Simulation summary

When the reaction MoH2(C5H5)* + H2 → MoH3* + CpH on hydroxylated monoclinic ZrO2(-111), with 4.5 bridging OH per nm², carrying the product of O-H* + MoCp2H2 → O-MoH2(C5H5)* + CpH (1.33 nm² cell) is calculated with HSE06-D3(BJ)//r²SCAN+rVV10 (remark: not checked against measurements), the ΔE_rxn (separated reactants → adsorbed products) is 0.13 eV.
When bis(cyclopentadienyl)ruthenium adsorbed on amorphous MoO3 with 4.1 × 10¹⁴ OH/cm² (model of Mo native oxide) (lateral cell area: 1.46 nm²) is calculated with r²SCAN+rVV10 (remark: a structure isn't fully relaxed; an electron probably moves on adsorption; one patch of a glass that a learned potential made; the adsorbed molecule is an ion), the change in the cell's dipole moment on adsorption (positive if its positive end points outward) is 1.33 e Å, the zero-point correction to the adsorption energy, ΔE_ZPE is 0.03 eV and the harmonic ΔS of adsorption at 250 °C and 1 bar is -151 J/(mol K).
We ran transition-state theory on optB88-vdW//r²SCAN+rVV10 on bis(ethylcyclopentadienyl)ruthenium adsorbed on a full inhibitor layer of acetone (bound by acetone → C3H5O* + ½ H2; 3.4 per nm²) on clean TiN(100) (1.78 nm² slab cell, gas phase at 10 Pa) (remark: not checked against measurements; with estimated vibrations) and found that its log10 of the equilibrium site occupancy (fraction of sites) by the intact molecule at 250 °C, neglecting reactions is -6.7.
We ran r²SCAN+rVV10 on the reaction Hf(NMe2)4 → HfC8H24N4(H)* (in which its N bonds to the surface's H, with what it took from the surface in brackets; Hf(NMe2)4 = tetrakis(dimethylamido)hafnium) on Ru(0001) at full monolayer H* coverage on fcc sites (lateral cell area: 1.01 nm²) and found that its dTS(N–H) of the bond formed in the reaction is 1.73 Å and its lower bound on the magnitude of the imaginary vibrational frequency at the transition state is 498 cm⁻¹.
When the reaction Ru(tmm)(CO)3 → Ru(CO)3* + tmm* (Ru(tmm)(CO)3 = tricarbonyl(trimethylenemethane)ruthenium) on clean NiAl(110) (lateral cell area: 0.92 nm²) is calculated with rev-vdW-DF2//r²SCAN+rVV10 (remark: not checked against measurements), the reaction energy to the adsorbed products relative to the separated reactants (annealed surface) is -1.59 eV.
We ran transition-state theory on optB88-vdW//r²SCAN+rVV10 on bis(cyclopentadienyl)dimethylhafnium adsorbed on a full inhibitor layer of acetylacetone (enol) (bound by Hacac → C5H7O2* + ½ H2; 2.7 per nm²), less one molecule per cell, on Cu (111), bare (1.48 nm² slab cell, gas phase at 10 Pa) (remark: not checked against measurements; with estimated vibrations) and found that its log10 of the equilibrium site occupancy (fraction of sites) by the intact molecule at 250 °C, neglecting reactions is -3.8.
We ran r²SCAN+rVV10 on an inhibitor layer of benzenethiol (bound by PhSH → C6H5S* + ½ H2) on W (110), bare (A = 1.48 nm², θ = 0.7 molecules nm⁻²) and found that its work function Φ is 4.34 eV.
When the reaction O-H* + HfCp(NMe2)3 → O-Hf(C5H5)(NMe2)2* + HNMe2 (HfCp(NMe2)3 = (cyclopentadienyl)tris(dimethylamido)hafnium) on Si(100)-(2×1), with one OH and one H on each dimer, and every OH on the same side of the row (1.18 nm² cell, gas at 10 Pa) is calculated with transition-state theory on HSE06-D3(BJ)//r²SCAN+rVV10 (remark: r2SCAN+rVV10 missed its lab check on sticking probabilities), the log10 of the backward rate constant (s⁻¹) at 250 °C is 7.4 and the log10 of the probability of reaction per gas-surface collision at 250 °C is 0.0.
When the reaction [C2H3O2]* + HfCp(OMe)3 → OMe* + [C2H3O2]Hf(C5H5)(OMe)2* (HfCp(OMe)3 = (cyclopentadienyl)trimethoxohafnium) at a full inhibitor layer of acetic acid (bound by AcOH + OH* → C2H3O2* + H2O; 6.7 per nm²), less one molecule per cell, on amorphous HfO2 with 6.7 OH/nm² (lateral cell area: 1.19 nm²) is calculated with rev-vdW-DF2//r²SCAN+rVV10 (remark: not checked against measurements; one patch of a glass that a learned potential made), the ΔE_rxn (separated reactants → adsorbed products) is -1.05 eV.
When the reaction Si-H* + Hf(OtBu)4 → Si-Hf(OtBu)3* + tBuOH (Hf(OtBu)4 = tetrakis(tert-butoxo)hafnium) on 4H-SiC(0001), with one H on each top Si atom (1.56 nm² cell) is calculated with rev-vdW-DF2//r²SCAN+rVV10 (remark: not checked against measurements; on the hexagonally stacked one of this polytype's two terraces), the reaction energy to the fully separated products, referenced to the separated reactants is 0.93 eV.
When the reaction O-H* + GaCl3 → O-GaCl2* + HCl at a full inhibitor layer of aniline (bound by aniline + OH* → C6H6N* + H2O; 4.5 per nm²) on amorphous Al2O3 with 7.2 OH per nm² (1.11 nm² cell) is calculated with ωB97M-V//r²SCAN+rVV10 (remark: not checked against measurements; one patch of a glass that a learned potential made; the slab has a lower form; the top may be a constrained point on the way into the layer), the apparent activation energy relative to the separated reactants is 0.63 eV and the shift of the transition-state energy by the inhibitor, inhibited less uninhibited surface, each at its best site is 1.54 eV.
When the reaction MoO2Cl2 → MoO2Cl2* (between the inhibitors) at a full inhibitor layer of 1-octanethiol (bound by OctSH → C8H17S* + ½ H2; 5.9 per nm²), less one molecule per cell, on bare Mo(110) (1.54 nm² cell, gas at 10 Pa) is calculated with transition-state theory on optB88-vdW//r²SCAN+rVV10 (remark: not checked against measurements; from a constrained structure, not a true saddle; the reference layer relaxed to a lower form; the top may be a constrained point on the way into the layer; with estimated vibrations), the kB T² d ln k/dT for the reaction from the adsorbed state at 400 °C is 0.46 eV, the lg(k/s⁻¹) for the reaction starting from the adsorbed state, 400 °C is 8.7, the log10 of the backward rate constant (s⁻¹) at 400 °C is -5.1 and the log10 of the probability of reaction per gas-surface collision at 400 °C is -3.1.
We ran optB88-vdW//r²SCAN+rVV10 on the reaction Mo(PhEt)2 → Mo(PhEt)* + PhEt* (Mo(PhEt)2 = bis(ethylbenzene)molybdenum) on bare Co(0001) (1.47 nm² cell) (remark: not checked against measurements; a structure isn't fully relaxed) and found that its ΔE_rxn (separated reactants → adsorbed products) is -2.95 eV.
We ran HSE06-D3(BJ)//r²SCAN+rVV10 on the reaction C5H13O3Si* + H* → C5H14O3Si at a full inhibitor layer of trimethoxy(propyl)silane (bound by Si(nPr)(OMe)3 + H* → SiC5H13O2* + CH4O; 2.0 per nm²) on amorphous WO3 with 4.1 × 10¹⁴ OH/cm² (model of W native oxide) (lateral cell area: 1.46 nm²) (remark: r2SCAN+rVV10 missed its lab check on layers' densities and losses; one patch of a glass that a learned potential made; other bonds change too; the reference surface relaxed to a lower form) and found that its reaction energy ΔE, products fully separated is 2.22 eV and its desorption energy of the gaseous by-product is 1.74 eV.
When the reaction O-H* + TiI4 → O-TiI3* + HI at a full inhibitor layer of (dimethylamino)trimethylsilane (bound by SiMe3(NMe2) + H* → SiC3H9* + C2H7N; 2.8 per nm²), less one molecule per cell, on amorphous SiO2 with 4.1 OH/nm² (1.45 nm² slab cell, gas phase at 10 Pa) is calculated with transition-state theory on ωB97M-V//r²SCAN+rVV10 (remark: not checked against measurements; one patch of a glass that a learned potential made; the slab has a lower form; with estimated vibrations), the kB T² d ln k/dT for the reaction from the adsorbed state at 400 °C is 0.72 eV, the lg(k/s⁻¹) for the reaction starting from the adsorbed state, 400 °C is 7.5, the log10 of the backward rate constant (s⁻¹) at 400 °C is 8.3 and the log10 of the probability of reaction per gas-surface collision at 400 °C is -6.0.
When the reaction Ru(PhEt)(Et-chd) → C16H21Ru* + H* (by C-H scission, and then H2O leaves to the gas, taking the surface's OH with it; Ru(PhEt)(Et-chd) = (1-ethyl-1,4-cyclohexadiene)(ethylbenzene)ruthenium) on wurtzite CoO(0001) with 5.7 bridging OH per nm² (a model of cobalt's native oxide) (1.40 nm² cell, gas at 10 Pa) is calculated with transition-state theory on HSE06-D3(BJ)//r²SCAN+rVV10 (remark: r2SCAN+rVV10 missed its lab check on sticking probabilities; a lower path may exist; an upper limit; crowded by its periodic images; with estimated vibrations), the lg(r_net / s⁻¹) per site, competing pathways excluded, T = 150 °C is -8.1, the lg(r_net / s⁻¹) per site, competing pathways excluded, T = 250 °C is -6.3, the lg(r_net / s⁻¹) per site, competing pathways excluded, T = 350 °C is -5.0 and the lg(r_net / s⁻¹) per site, competing pathways excluded, T = 450 °C is -4.1.